Computed values

LaMgCu2 in P6_3/mmc, hexagonal by DFT-r2SCAN -> crystallographic density D_x 5.78 g/cm^3, energy relative to competing phases 29 meV per atom, atomization energy per atom 3.51 eV/atom, electronic density of states at the Fermi level N(E_F) 0.74 per eV per atom
Pd4Au3Bi in I4/mmm, tetragonal by DFT-r2SCAN -> V/N 17.2 Å³/atom